Calculated properties

[LDA] Sr2AlBiO6 [I4/m], (100) surface, 11.1 Å film: electron affinity = 5.75 eV